Calculated properties

HISS+SOC gives the (0001) face of hexagonal K3Bi [P6_3/mmc, #194] (film 21.7 angstroms in thickness) a conduction band minimum below the vacuum level of 2.01 eV.
r²SCAN predicts that the (11-20) face of rhombohedral Co3AgCu3 [R3m, #160] (film 5.1 angstroms in thickness) has a magnetization M of 0.83 μ_B/atom.
r2SCAN+SOC gives trigonal Mg6RhAg2 [P-3m1, #164] a density of states within about 0.2 eV of the Fermi energy of 0.364 states/eV per atom.
LDA gives SnGeSSe3 [Cm] (remark: doubtful: the gap is so narrow that the bands may be crossed or inverted) a calculated direct band gap of 0.234 eV.